Computed values

ScHfZn₂ (Fm3̄m, cubic), (1 1 0) facet, t_film = 9.3 Å by DFT (LDA) -> vacuum work function 3.7 eV